Calculated properties

| Compound | Space group | System | Method | Remark | Result |
|---|---|---|---|---|---|
| Ir | Fm-3m | interstitial O at the 60° dislocation with Burgers vector b = 1/2⟨110⟩, 1/2⟨110⟩(111) slip system, dislocation line along ⟨110⟩, one defect every 8.1 Å along the dislocation | DFT-PBEsol | - | distance between O and its closest neighboring atom at the core 1.98 Å; Löwdin charge on O at the dislocation core -0.63 e; separation between the most favourable binding site and the centre of the dislocation core 3.5 Å; excess Voronoi volume of its most stable site in the clean dislocation core 5.3 % |
| Ru | P63/mmc | interstitial oxygen at the basal-plane ⟨a⟩-type edge dislocation, 1/3⟨11-20⟩(0001) slip system, line direction ξ = ⟨1-100⟩, 1 defect per 9.3 Å of line length | DFT-PBEsol | - | distance between O and its closest neighboring atom at the core 1.96 Å; Löwdin charge on O at the dislocation core -0.57 e; separation between the most favourable binding site and the centre of the dislocation core 1.8 Å; excess Voronoi volume of its most stable site in the clean dislocation core 6.4 % |
| Ta | Im-3m | 1/2⟨111⟩ edge dislocation with an O interstitial, 1/2⟨111⟩(110) slip system, dislocation line along ⟨112⟩, one defect every 8.0 Å along the dislocation | DFT-PBEsol | - | distance between O and its closest neighboring atom at the core 2.11 Å; Löwdin charge on O at the dislocation core -0.50 e; separation between the most favourable binding site and the centre of the dislocation core 3.1 Å; excess Voronoi volume of its most stable site in the clean dislocation core 2.5 % |
| SiC | F-43m | O_C substitutional defect at a 30° Shockley partial with Si core, Burgers vector 1/6⟨112⟩, line along ⟨110⟩, glide plane (111), core structure: glide set, with its core atoms paired along the line, one defect per 12.3 Å of line | DFT (r2SCAN) | - | d_NN(O) at the dislocation core, q = +2 1.81 Å; Löwdin atomic charge of O at the dislocation core (defect charge state +2) -0.72 e; distance of the lowest-energy site from the dislocation core centre, charge state +2 2.8 Å; excess Voronoi volume of its most stable site in the clean dislocation core, for charge state +2 6.6 % |
| Mo | Im-3m | interstitial O at the ⟨100⟩ edge dislocation, Burgers vector ⟨100⟩, line along ⟨011⟩, glide plane (011), one defect per 8.9 Å of line | DFT-PBEsol | - | distance between O and its closest neighboring atom in the bulk 1.93 Å; Löwdin partial charge of O in bulk material -0.56 e |
| gallium phosphide GaP | F-43m | interstitial O at the core of the pure-edge Lomer dislocation with P core atoms, Burgers vector 1/2⟨110⟩, line along ⟨110⟩, glide plane (001), core structure: 5/7 ring, one defect per 15.4 Å of line | DFT (r2SCAN) | the crystal between the cell's cores is strongly sheared | distance between oxygen and its closest atom in the bulk, charge 0 1.57 Å; Löwdin atomic charge on O in the bulk (q = 0) -0.74 e; defect-induced volume change upon relaxation in the bulk, charge 0 12.5 Å3 |
| AlN | P63mc | O on N's site at the threading mixed (a+c) dislocation, Burgers vector 1/3⟨11-23⟩, line along [0001], glide plane (1-100), lowest core structure found, one defect per 10.0 Å of line | DFT (r2SCAN) | - | d_NN(O) at the dislocation core, q = +1 1.76 Å; Löwdin atomic charge of O at the dislocation core (defect charge state +1) -0.82 e; distance of the lowest-energy site from the dislocation core centre, charge state +1 4.4 Å; excess Voronoi volume of its most stable site in the clean dislocation core, for charge state +1 3.4 % |
| Ni | Fm-3m | 1/2⟨110⟩ edge dislocation with an O interstitial, 1/2⟨110⟩(111) slip system, dislocation line along ⟨112⟩, one defect every 8.7 Å along the dislocation | RPBE | - | distance between O and its closest neighboring atom in the bulk 1.92 Å; Löwdin partial charge of O in bulk material -0.87 e; local magnetic moment of O in the bulk host (Hirshfeld partitioning) 0.15 μB |
| Co | P63/mmc | interstitial O atom at a prismatic edge dislocation with b = 1/3⟨11-20⟩, dislocation with 1/3⟨11-20⟩ Burgers vector on the (1-100) slip plane, line sense along [0001], supercell length 8.2 Å per defect along the line | RPBE | - | distance between O and its closest neighboring atom at the core 1.98 Å; Löwdin charge on O at the dislocation core -0.91 e; Hirshfeld magnetic moment of O at the dislocation core 0.17 μB; separation between the most favourable binding site and the centre of the dislocation core 1.2 Å; excess Voronoi volume of its most stable site in the clean dislocation core 5.4 % |
| Si | Fd-3m | 30° Shockley partial dislocation with an O interstitial, Burgers vector 1/6⟨112⟩, line along ⟨110⟩, glide plane (111), core structure: glide set, with its core atoms paired along the line, one defect per 15.4 Å of line | DFT (r2SCAN) | - | distance between oxygen and its closest atom in the bulk, charge 0 1.61 Å; Löwdin atomic charge on O in the bulk (q = 0) -0.81 e; defect-induced volume change upon relaxation in the bulk, charge 0 12.3 Å3 |